Simulation summary

1. delafossite PdCoO2 (R-3m), neutral C(i), 28-atom supercell, elemental reference states: HSE06 hybrid DFT (remark: doubtful: it includes the strain energy of another functional's geometry) defect formation energy 4.27 eV
2. In5Ga3Se5S3 (P3m1), neutral In vacancy (site 4 of 5), 48-atom cell, from the pure elements: r2SCAN meta-GGA (remark: doubtful: it includes the strain energy of another functional's geometry) defect formation energy 3.79 eV
3. Ca2CoNiN2 (Pmmm), neutral Vac(N) (next to 2 Co), 24-atom supercell, elemental reference states: DFT (PBEsol) defect formation energy 3.89 eV
4. La3Rh2In3 (P31m), neutral In(i), 24-atom supercell, elemental reference states: PET-OMAD-S (machine-learned potential) defect formation energy -0.20 eV
5. La6OsI10 (P-1), neutral Vac(La) (site 2 of 3), 34-atom supercell, elemental reference states: HSE06 hybrid DFT defect formation energy 2.61 eV
6. LaRuIn (P31m), neutral In(Ru) (next to 6 In and 3 La), 27-atom supercell, elemental reference states: r²SCAN+SOC defect formation energy -0.37 eV
7. Cs2MgPb (Cmcm), neutral Pb-on-Mg antisite, 32-atom cell, from the pure elements: DFT (PBEsol) defect formation energy 0.12 eV
8. In4Ga3Sb7 (Imm2), neutral Vac(Ga) (site 2 of 3), 28-atom supercell, elemental reference states: optPBE-vdW (remark: doubtful: it includes the strain energy of another functional's geometry) defect formation energy 1.67 eV
9. Mn2CuGe (P4/mmm), neutral Ge vacancy, 32-atom cell, from the pure elements: BLYP (remark: doubtful: it includes the strain energy of another functional's geometry) defect formation energy 1.68 eV
10. CaLaCo4 (F-43m), neutral Ca(Co), 24-atom supercell, elemental reference states: MACE-MPA-0 (machine-learned potential) defect formation energy 1.99 eV
11. Fr2AgSbCl6 (Fm-3m), neutral Cl interstitial, 30-atom cell, from the pure elements: HSE06 hybrid DFT defect formation energy 1.60 eV
12. Ba2SrAg6 (P-31m), neutral C(i), 27-atom supercell, elemental reference states: SevenNet-0 (machine-learned potential) defect formation energy 3.18 eV
13. beryllia (P63/m), neutral H(i), 36-atom supercell, Be-rich conditions: MS2 (remark: doubtful: it includes the strain energy of another functional's geometry) defect formation energy 2.49 eV
14. Sr3Al2Hf3O12 (R3), neutral O interstitial, 40-atom cell, from the pure elements: DFT (PBEsol) (remark: doubtful: the cells may differ in a second way, such as a distortion that only some of them made, so their differences needn't come from the stated change) defect formation energy 0.15 eV
15. Ta2Mo3S10, neutral S(Mo) (site 3 of 3) in a sheet, 30-atom supercell, elemental reference states: r2SCAN meta-GGA defect formation energy 5.43 eV
16. Ca2PtGe2 (C2/m), neutral Vac(Pt), 30-atom supercell, elemental reference states: rMS-RPBEl (remark: doubtful: it includes the strain energy of another functional's geometry) defect formation energy 2.45 eV